First-principles data

With r2SCAN+rVV10, we obtain for C7H7ClCuNO2 (P21/c, no. 14) an electron band mass of 9.60 m₀.
Calculations on V3Mo2Pd (P4/mmm) with r²SCAN yield a worst-axis resistivity scaling figure of merit ρ0 × λ of 32.7 ×10⁻¹⁶ Ω m².
With r2SCAN+rVV10, we obtain for Cs4P2Se9 (C2/c, no. 15) an average Cs Bader charge of 0.80 e, an average P Bader charge of 0.53 e and an average Se Bader charge of -0.47 e.
Calculations on FrLa2CuS4 (Cmcm, no. 63) with r2SCAN+rVV10 yield an electron effective mass along a of 0.41 m₀, a me* along b of 1.0 m₀ and an electron effective mass me* along the c direction of 1.8 m₀.
Calculations on Co2PtAl3 (P4/mmm) with r²SCAN yield a magnetic moment of 0.00 Bohr magnetons per atom.
With r²SCAN, we obtain for Na2CuP2O7 (P21/c, no. 14) a Js of 0.077 T.
With r²SCAN, we obtain for ScTaIr2Sb2 (Pmn21, no. 31) an E above hull of 0.0 meV atom⁻¹, an E_coh of 6.12 eV atom⁻¹, a mass per unit volume of 11.62 g/cm³ and a formation energy per atom including spin-orbit coupling of -0.887 eV atom⁻¹.
Calculations on Cr5Rh6Pt (Immm, no. 71) with r²SCAN yield an elastic tensor component C44 of 160 GPa, an elastic tensor component C55 of 158 GPa and an elastic tensor component C66 of 158 GPa.
Calculations on BiCoSe (P213, no. 198) with r²SCAN yield an electron band mass of 2.10 m₀.
Calculations on K3NpO4(OH)2·2H2O (P21/c, no. 14) with r2SCAN shifted to the HSE06 gap + spin-orbit coupling yield an index of refraction at 589 nm for light polarized 43° from the c-axis of 1.62, an index of refraction along b at a wavelength of 589 nm of 1.74 and an index of refraction at 14° to the a-axis for a wavelength of 589 nm of 1.78.
With r2SCAN+U, we obtain for Ce3NbO6Cl3 (P63/m) a heat of formation of -3.36 eV atom⁻¹.
Calculations on Ge2VI6 (C2/m) with r2SCAN+U+rVV10 yield a mean combined spin moment of each V atom and the polarization it induces of 3 μ_B.
With r²SCAN, we obtain for MgZnAl2 (I-4m2) a density of states at the Fermi level of 0.35 per eV per atom.
Calculations on Cs3Li2UBr9 (P-3m1) with HSE06 yield a theoretical min. direct gap of 3.10 eV.
Calculations on Ba2PdPtIn4 (Amm2, no. 38) with r²SCAN yield a worst-axis resistivity scaling figure of merit ρ0 × λ of 23.2 ×10⁻¹⁶ Ω m².
With r2SCAN+rVV10, we obtain for Nb3SeI6Br (P3m1, no. 156) a number of 4d electrons per niobium atom in filled states of 4.1, a normalized first moment of the occupied Nb 4d projected density of states about the VBM of -2.16 eV, a number of 4p electrons per selenium atom in filled states of 4.3, a normalized first moment of the occupied Se 4p projected density of states about the VBM of -2.95 eV, a number of 5p electrons per iodine atom in filled states of 5.1 and a normalized first moment of the occupied I 5p projected density of states about the VBM of -2.92 eV.